Computed values

aqueous cleavage of the In-O bond of [In(OH)3-OSi(OH)3]⁻ (a cluster model of a silicate of In) by H2O2 (keeping its O-O bond), with 3 extra explicit water molecules and 1 M etchant, route where the new group first attaches to the metal; PBE0-D3(BJ)/SMD//B3LYP-D4 (remark: this method missed its lab check; the change with temperature is unreliable; the metal has fewer neighbors than in many solids, so may react far more easily than its film; the metal may hold too few waters; ωB97M-V's barriers on metals are below measured ones; forms with a further bridge, which can be much lower, were left out); base-10 logarithm of the per-bond Eyring rate in s⁻¹ at 80 °C and an etchant concentration of 1 mol L⁻¹ 7.4
the aqueous cleavage of the Si-C bond of Si(CH2SiH3)2F-CH2SiH3 (a cluster model of SiC or SiCO) by water, 3 further explicit waters, in pure water, associative path; LC-ωPBE-D3(BJ)/SMD//B3LYP-D4 (remark: this method missed its lab check; the change with temperature is unreliable); log10(k_Eyring/s⁻¹) per bond at 80 °C in pure water -16.8; log10(k_Eyring/s⁻¹) per bond at 160 °C in pure water -12.9
OH⁻-induced rupture of the Si–H bond of SiH3-H in aqueous media, 3 additional explicit water molecules, 1 M etchant, associative mechanism; ωB97M-V/C-PCM//B3LYP-D4 (remark: this method missed its lab check; the change with temperature is unreliable); base-10 logarithm of the per-bond Eyring rate in s⁻¹ at 80 °C and an etchant concentration of 1 mol L⁻¹ 2.2
aqueous Ge(OH)3-SnH3 + F⁻ reaction (Ge–Sn cleavage, GeSn cluster model), 3 additional explicit water molecules, 1 M etchant, associative mechanism; ωB97M-V/C-PCM//B3LYP-D4 (remark: this method missed its lab check; the change with temperature is unreliable); base-10 logarithm of the per-bond Eyring rate in s⁻¹ at 80 °C and an etchant concentration of 1 mol L⁻¹ -0.6
silicon oxidation by aqueous H2O2 in the cluster approximation (Si-Si bond of Si(OH)2F-SiH3), stepwise oxidation mechanism, 3 additional explicit waters, etchant concentration 1 mol/L; DLPNO-CCSD(T)/CBS//B3LYP-D4 plus ωB97M-V/SMD solvation (remark: this method missed its lab check; the change with temperature is unreliable); base-10 logarithm of the per-bond Eyring rate in s⁻¹ at 80 °C and an etchant concentration of 1 mol L⁻¹ -1.1
the aqueous cleavage of the Si-O bond of Si(OH)-O at a corner of the prism Si6O9, on the edge between its two triangles, whose other corners bear H (a cluster model of SiO2) by H3PO4, 3 further explicit waters, etchant at 1 mol/L, associative path; PBE0-D3(BJ)/SMD//B3LYP-D4 (remark: this method missed its lab check; the change with temperature is unreliable); base-10 logarithm of the per-bond Eyring rate in s⁻¹ at 80 °C and an etchant concentration of 1 mol L⁻¹ -1.4; base-10 logarithm of the per-bond Eyring rate in s⁻¹ at 160 °C and an etchant concentration of 1 mol L⁻¹ -0.8
Ga–O bond scission in Ga(OH)2(H2O)–OSn(OH)3 (cluster model of In-, Ga-, Zn- or Sn-based oxides like IGZO or ITO) by HCl in water, microsolvated by 3 additional H2O, c(preassociated etchant) = 1 mol/L, entering ligand first adds to the metal center; r2SCAN-D4/SMD//B3LYP-D4 (remark: this method missed its lab check; the change with temperature is unreliable; the vibrations don't confirm a saddle; the metal has fewer neighbors than in many solids, so may react far more easily than its film; the metal may hold too few waters; ωB97M-V's barriers on metals are below measured ones; forms with a further bridge, which can be much lower, were left out); log10 of the per-bond transition state theory rate in s⁻¹ at 80 °C with 1 M preformed etchant complex 9.9
the aqueous cleavage of the Si-N bond of Si(OH)3-NHSiH3 (a cluster model of silicon nitride) by HF with HCl, 3 further explicit waters, etchant at 1 mol/L, its parts already together, associative path; LC-ωPBE-D3(BJ)/SMD//B3LYP-D4 (remark: this method missed its lab check; the change with temperature is unreliable; ωB97M-V's Si-N barriers are far below those from measured etch rates); log10 of the per-bond transition state theory rate in s⁻¹ at 80 °C with 1 M preformed etchant complex 7.3
aqueous cleavage of the Ga-O bond of Ga(OH)2(H2O)-OIn(OH)2(H2O) (a cluster model of an oxide of In, Ga, Zn or Sn, such as IGZO or ITO) by F⁻, with 3 extra explicit water molecules and 1 M etchant, route where the new group first attaches to the metal; LC-ωPBE-D3(BJ)/SMD//B3LYP-D4 (remark: this method missed its lab check; the change with temperature is unreliable; the metal has fewer neighbors than in many solids, so may react far more easily than its film; the metal may hold too few waters; ωB97M-V's barriers on metals are below measured ones; forms with a further bridge, which can be much lower, were left out); base-10 logarithm of the per-bond Eyring rate in s⁻¹ at 80 °C and an etchant concentration of 1 mol L⁻¹ 8.3
neutral hydrolysis of the Si–C bond of the SiC or SiCO model cluster Si(CH2SiH3)F2-CH2SiH3 in water, model with 3 extra explicit waters, reacting directly in pure water without forming an adduct; ωB97M-V/C-PCM//B3LYP-D4 (remark: this method missed its lab check; the change with temperature is unreliable); log10(k_Eyring/s⁻¹) per bond at 80 °C in pure water -14.6; log10(k_Eyring/s⁻¹) per bond at 160 °C in pure water -11.2
cleavage of the Si–O bond in Si(OH)3-OH by aqueous NH3, 3 additional explicit water molecules, 1 M etchant, associative mechanism; DLPNO-CCSD(T)/CBS//B3LYP-D4 plus ωB97M-V/SMD solvation (remark: this method missed its lab check; the change with temperature is unreliable); base-10 logarithm of the per-bond Eyring rate in s⁻¹ at 80 °C and an etchant concentration of 1 mol L⁻¹ -6.6
aqueous cleavage of the Ge-N bond of Ge(OH)3-NHGeH3 (a cluster model of germanium oxynitride) by HF, 3 additional explicit water molecules, 1 M etchant, associative mechanism; LC-ωPBE-D3(BJ)/SMD//B3LYP-D4 (remark: this method missed its lab check; the change with temperature is unreliable); base-10 logarithm of the per-bond Eyring rate in s⁻¹ at 80 °C and an etchant concentration of 1 mol L⁻¹ 6.6
the aqueous cleavage of the B-O bond of B(OH)2-OPO(OH)2 (a cluster model of borophosphosilicate glass) by acid hydrolysis with H3O⁺, 3 further explicit waters, etchant at 1 mol/L, associative path; LC-ωPBE-D3(BJ)/SMD//B3LYP-D4 (remark: this method missed its lab check; the change with temperature is unreliable; probably too high, as the hydronium must stay beside the bond); base-10 logarithm of the per-bond Eyring rate in s⁻¹ at 80 °C and an etchant concentration of 1 mol L⁻¹ 4.3; base-10 logarithm of the per-bond Eyring rate in s⁻¹ at 160 °C and an etchant concentration of 1 mol L⁻¹ 3.8
aqueous cleavage of the In-O bond of In(OH)2(H2O)-OGa(OH)2(H2O) (a cluster model of an oxide of In, Ga, Zn or Sn, such as IGZO or ITO) by HCl, microsolvated by 3 additional H2O, c(preassociated etchant) = 1 mol/L, entering ligand first adds to the metal center; r2SCAN-D4/SMD//B3LYP-D4 (remark: this method missed its lab check; the change with temperature is unreliable; the metal has fewer neighbors than in many solids, so may react far more easily than its film; the metal may hold too few waters; ωB97M-V's barriers on metals are below measured ones; forms with a further bridge, which can be much lower, were left out); log10 of the per-bond transition state theory rate in s⁻¹ at 80 °C with 1 M preformed etchant complex 7.0
the aqueous cleavage of the Si-O bond of Si(OSiH3)2(SiH3)-OSiH3 (a cluster model of silicon's native oxide) by acid hydrolysis with H3O⁺, 3 further explicit waters, etchant at 1 mol/L, associative path; LC-ωPBE-D3(BJ)/SMD//B3LYP-D4 (remark: this method missed its lab check; the change with temperature is unreliable; probably too high, as the hydronium must stay beside the bond); base-10 logarithm of the per-bond Eyring rate in s⁻¹ at 80 °C and an etchant concentration of 1 mol L⁻¹ -3.1; base-10 logarithm of the per-bond Eyring rate in s⁻¹ at 160 °C and an etchant concentration of 1 mol L⁻¹ -2.0
Si–Si bond cleavage by water in the Si cluster model Si(OH)3-SiH3 in the aqueous phase, 1 further explicit water, in pure water, associative path; r2SCAN-D4/SMD//B3LYP-D4 (remark: this method missed its lab check; the change with temperature is unreliable); log10(k_Eyring/s⁻¹) per bond at 80 °C in pure water -4.1; log10(k_Eyring/s⁻¹) per bond at 160 °C in pure water -2.2
aqueous-phase germanium–silicon bond oxidation of GeH2(SiH3)-SiH3 (a model cluster for SiGe) with H2O2 as the oxidizing agent and H3O⁺ present, one-step oxidation mechanism, with 3 additional explicit waters, etchant as a preformed complex at 1 M; LC-ωPBE-D3(BJ)/SMD//B3LYP-D4 (remark: this method missed its lab check; the change with temperature is unreliable; ωB97M-V's barriers for Ge and SiGe are far above those from measured etch rates); log10 of the per-bond transition state theory rate in s⁻¹ at 80 °C with 1 M preformed etchant complex -13.1
aqueous cleavage of the B-N bond of B(OH)2-NHB(NH2)2 (a cluster model of boron nitride) by HF2⁻, 3 additional explicit water molecules, 1 M etchant, associative mechanism; LC-ωPBE-D3(BJ)/SMD//B3LYP-D4 (remark: this method missed its lab check; the change with temperature is unreliable); base-10 logarithm of the per-bond Eyring rate in s⁻¹ at 80 °C and an etchant concentration of 1 mol L⁻¹ 1.9
the aqueous cleavage of the Ge-S bond of Ge(OH)3-SGeH3 (a cluster model of sulfur-passivated germanium) by acid hydrolysis with H3O⁺, 3 further explicit waters, etchant at 1 mol/L, associative path; ωB97M-V/C-PCM//B3LYP-D4 (remark: this method missed its lab check; the change with temperature is unreliable; probably too high, as the hydronium must stay beside the bond); base-10 logarithm of the per-bond Eyring rate in s⁻¹ at 80 °C and an etchant concentration of 1 mol L⁻¹ -4.3; base-10 logarithm of the per-bond Eyring rate in s⁻¹ at 160 °C and an etchant concentration of 1 mol L⁻¹ -3.2
aqueous B(OH)2-OB(OH)2 + F⁻ reaction (B–O cleavage, B2O3 cluster model), 3 additional explicit water molecules, 1 M etchant, associative mechanism; r2SCAN-D4/SMD//B3LYP-D4 (remark: this method missed its lab check; the change with temperature is unreliable); base-10 logarithm of the per-bond Eyring rate in s⁻¹ at 80 °C and an etchant concentration of 1 mol L⁻¹ 2.4
aqueous cleavage of the Al-O bond of Al(OH)2(H2O)-OSi(OH)3 (a cluster model of a silicate of Al) by two HF, microsolvated by 3 additional H2O, c(preassociated etchant) = 1 mol/L, entering ligand first adds to the metal center; LC-ωPBE-D3(BJ)/SMD//B3LYP-D4 (remark: this method missed its lab check; the change with temperature is unreliable; the metal has fewer neighbors than in many solids, so may react far more easily than its film; the metal may hold too few waters; ωB97M-V's barriers on metals are below measured ones; forms with a further bridge, which can be much lower, were left out); log10 of the per-bond transition state theory rate in s⁻¹ at 80 °C with 1 M preformed etchant complex 6.7
Si–Ge oxidation reaction between HO2⁻ and the Si(GeH3)(OH)2–GeH3 molecular cluster model of SiGe in aqueous solution, stepwise oxidation mechanism, 3 additional explicit waters, etchant concentration 1 mol/L; DLPNO-CCSD(T)/CBS//B3LYP-D4 plus ωB97M-V/SMD solvation (remark: this method missed its lab check; the change with temperature is unreliable; ωB97M-V's barriers for Ge and SiGe are far above those from measured etch rates); base-10 logarithm of the per-bond Eyring rate in s⁻¹ at 80 °C and an etchant concentration of 1 mol L⁻¹ 6.7
bond-breaking attack of two HF on the Si–Si bond of the Si model cluster Si(SiH3)F2-SiH3 in water, associative reaction path, 1 M etchant as a preformed complex, 3 added explicit waters; r2SCAN-D4/SMD//B3LYP-D4 (remark: this method missed its lab check; the change with temperature is unreliable); log10 of the per-bond transition state theory rate in s⁻¹ at 80 °C with 1 M preformed etchant complex -1.0
aqueous cleavage of the Sn-O bond of Sn(OH)3-OZn(OH)(H2O)2 (a cluster model of an oxide of In, Ga, Zn or Sn, such as IGZO or ITO) by HF, with 3 extra explicit water molecules and 1 M etchant, route where the new group first attaches to the metal; r2SCAN-D4/SMD//B3LYP-D4 (remark: this method missed its lab check; the change with temperature is unreliable; the metal has fewer neighbors than in many solids, so may react far more easily than its film; the metal may hold too few waters; ωB97M-V's barriers on metals are below measured ones; forms with a further bridge, which can be much lower, were left out); base-10 logarithm of the per-bond Eyring rate in s⁻¹ at 80 °C and an etchant concentration of 1 mol L⁻¹ 3.6
the aqueous cleavage of the Si-C bond of Si(OSiH3)2(OH)-CH3 (a cluster model of a low-k organosilicate) by OH⁻, 3 further explicit waters, etchant at 1 mol/L, associative path; LC-ωPBE-D3(BJ)/SMD//B3LYP-D4 (remark: this method missed its lab check; the change with temperature is unreliable); base-10 logarithm of the per-bond Eyring rate in s⁻¹ at 80 °C and an etchant concentration of 1 mol L⁻¹ -10.3
aqueous In-P scission with HF as the etching species (In(OH)2(H2O)-PH2 cluster for InP), with 3 extra explicit water molecules and 1 M etchant, route where the new group first attaches to the metal; LC-ωPBE-D3(BJ)/SMD//B3LYP-D4 (remark: this method missed its lab check; the change with temperature is unreliable; the metal has fewer neighbors than in many solids, so may react far more easily than its film; the metal may hold too few waters; ωB97M-V's barriers on metals are below measured ones); base-10 logarithm of the per-bond Eyring rate in s⁻¹ at 80 °C and an etchant concentration of 1 mol L⁻¹ 3.2
wet-etch step in which aqueous OH⁻ breaks the Si-O bond of the SiGe oxide model Si(OH)3-OGe(OH)3, 3 additional explicit water molecules, 1 M etchant, associative mechanism; PBE0-D3(BJ)/SMD//B3LYP-D4 (remark: this method missed its lab check; the change with temperature is unreliable); base-10 logarithm of the per-bond Eyring rate in s⁻¹ at 80 °C and an etchant concentration of 1 mol L⁻¹ 4.8
the aqueous oxidation of the Si-Si bond of SiHF2-SiH3 (a cluster model of silicon) by HO2⁻, 3 further explicit waters, etchant at 1 mol/L, multistep oxidation; r2SCAN-D4/SMD//B3LYP-D4 (remark: this method missed its lab check; the change with temperature is unreliable; another path, with a much lower barrier, may be taken instead); base-10 logarithm of the per-bond Eyring rate in s⁻¹ at 80 °C and an etchant concentration of 1 mol L⁻¹ 8.2
aqueous Si(OH)3-OPO(OH)2 + H3O⁺ reaction (acid hydrolysis of the Si–O bond, cluster model of phosphosilicate glass), 3 additional explicit water molecules, 1 M etchant, associative mechanism; PBE0-D3(BJ)/SMD//B3LYP-D4 (remark: this method missed its lab check; the change with temperature is unreliable; probably too high, as the hydronium must stay beside the bond); base-10 logarithm of the per-bond Eyring rate in s⁻¹ at 80 °C and an etchant concentration of 1 mol L⁻¹ 3.4; base-10 logarithm of the per-bond Eyring rate in s⁻¹ at 160 °C and an etchant concentration of 1 mol L⁻¹ 3.1
silicon nitride wet-etch step in which two HF molecules cleave the Si-N bond of the model cluster Si(OH)3-N(SiH3)2 in water, associative reaction path, 1 M etchant as a preformed complex, 3 added explicit waters; ωB97M-V/C-PCM//B3LYP-D4 (remark: this method missed its lab check; the change with temperature is unreliable; ωB97M-V's Si-N barriers are far below those from measured etch rates); log10 of the per-bond transition state theory rate in s⁻¹ at 80 °C with 1 M preformed etchant complex 0.3
cleavage of the Si-N bond in Si(NHSiH3)2F-NHSiH3 (a Si3N4 model cluster) by aqueous F⁻, 3 additional explicit water molecules, 1 M etchant, associative mechanism; r2SCAN-D4/SMD//B3LYP-D4 (remark: this method missed its lab check; the change with temperature is unreliable; ωB97M-V's Si-N barriers are far below those from measured etch rates); base-10 logarithm of the per-bond Eyring rate in s⁻¹ at 80 °C and an etchant concentration of 1 mol L⁻¹ 0.3
Si–N bond-breaking reaction between HF2⁻ and a cluster mimicking silicon nitride (Si(NH2)3-NHSi(NH2)3) under aqueous conditions, 3 additional explicit water molecules, 1 M etchant, associative mechanism; ωB97M-V/C-PCM//B3LYP-D4 (remark: this method missed its lab check; the change with temperature is unreliable; probably overstates the barrier, as another protonated group would leave first; ωB97M-V's Si-N barriers are far below those from measured etch rates); base-10 logarithm of the per-bond Eyring rate in s⁻¹ at 80 °C and an etchant concentration of 1 mol L⁻¹ 4.4